Computed values

Hf2AuSb3 (space group P-4m2) by r²SCAN → elongation ratio of the Wulff shape 1, flatness of the crystal's equilibrium form 1.12, mean surface energy of the equilibrium morphology 0.89 J m⁻², formation energy of a 5 nm nanoparticle -0.305 eV atom⁻¹, Wadell sphericity of the Wulff polyhedron 0.91
La4Os6O19 (space group I23) by r²SCAN (remark: with most of the surface rearranged) → elongation ratio of the Wulff shape 1, flatness of the crystal's equilibrium form 1, mean surface energy of the equilibrium morphology 1.413 J m⁻², formation energy of a 5 nm nanoparticle -1.956 eV atom⁻¹, Wadell sphericity of the Wulff polyhedron 0.98
LaBiSe (space group P4/nmm) by r²SCAN+rVV10 → elongation ratio of the Wulff shape 1.11, flatness of the crystal's equilibrium form 1, mean surface energy of the equilibrium morphology 0.71 J m⁻², formation energy of a 5 nm nanoparticle -1.512 eV atom⁻¹, Wadell sphericity of the Wulff polyhedron 0.94
Ba2Sr6Ni (space group Fm-3m) by r²SCAN → elongation ratio of the Wulff shape 1, flatness of the crystal's equilibrium form 1, mean surface energy of the equilibrium morphology 0.325 J m⁻², formation energy of a 5 nm nanoparticle 0.143 eV atom⁻¹, Wadell sphericity of the Wulff polyhedron 0.93
tetragonal diiron boride by r²SCAN → elongation ratio of the Wulff shape 1, flatness of the crystal's equilibrium form 1.07, mean surface energy of the equilibrium morphology 2.654 J m⁻², formation energy of a 5 nm nanoparticle -0.054 eV atom⁻¹, Wadell sphericity of the Wulff polyhedron 0.96
Y2Ag5 (space group Ibam) by r²SCAN → elongation ratio of the Wulff shape 1.06, flatness of the crystal's equilibrium form 1.006, largest {hkl} Wulff area fraction 24 %, mean surface energy of the equilibrium morphology 1.03 J m⁻², formation energy of a 5 nm nanoparticle -0.066 eV atom⁻¹, Wadell sphericity of the Wulff polyhedron 0.96
BaY4Si5O17 (space group P21/m) by r²SCAN → elongation ratio of the Wulff shape 1.12, flatness of the crystal's equilibrium form 1, formation energy of a 5 nm nanoparticle -3.324 eV atom⁻¹, Wadell sphericity of the Wulff polyhedron 0.912
YIrO4 (space group P21/c) by r²SCAN → elongation ratio of the Wulff shape 1.08, flatness of the crystal's equilibrium form 1.1, largest {hkl} Wulff area fraction 22 %, mean surface energy of the equilibrium morphology 1.272 J m⁻², formation energy of a 5 nm nanoparticle -1.982 eV atom⁻¹, Wadell sphericity of the Wulff polyhedron 0.93
Sc5HfN4 (space group C2/m) by r²SCAN → elongation ratio of the Wulff shape 1.02, flatness of the crystal's equilibrium form 1.11, largest {hkl} Wulff area fraction 60 %, mean surface energy of the equilibrium morphology 1.33 J m⁻², formation energy of a 5 nm nanoparticle -1.538 eV atom⁻¹, Wadell sphericity of the Wulff polyhedron 0.82
Sc6Te2Se (space group C2/m) by r²SCAN+rVV10 → elongation ratio of the Wulff shape 1.04, flatness of the crystal's equilibrium form 1.092, largest {hkl} Wulff area fraction 37 %, mean surface energy of the equilibrium morphology 1.08 J m⁻², formation energy of a 5 nm nanoparticle -0.827 eV atom⁻¹, Wadell sphericity of the Wulff polyhedron 0.92
Hf2CoSi2 (space group C2/m) by r²SCAN → elongation ratio of the Wulff shape 1.06, flatness of the crystal's equilibrium form 1.05, largest {hkl} Wulff area fraction 19 %, mean surface energy of the equilibrium morphology 2.23 J m⁻², formation energy of a 5 nm nanoparticle -0.571 eV atom⁻¹, Wadell sphericity of the Wulff polyhedron 0.95
FeCo2B (space group Pnma) by r²SCAN → elongation ratio of the Wulff shape 1.01, flatness of the crystal's equilibrium form 1.04, largest {hkl} Wulff area fraction 20 %, mean surface energy of the equilibrium morphology 2.658 J m⁻², formation energy of a 5 nm nanoparticle 0.017 eV atom⁻¹, Wadell sphericity of the Wulff polyhedron 0.97